| compound | symmetry | system | theory | result |
|---|---|---|---|---|
| CdAl2HfO6 | #164 | -1.5% biaxial strain in the (0001) plane | PBE | energy relative to the unstrained cell 3.628 meV/atom; mean in-plane stress, positive in tension -3.181 GPa |
| CuI | - | 2D sheet, +1.5% uniaxial strain in its plane, at right angles to a shortest lattice vector | PBE | energy relative to the unstrained cell 0.472 meV/atom; uniaxial stress, positive in tension 0.308 N/m |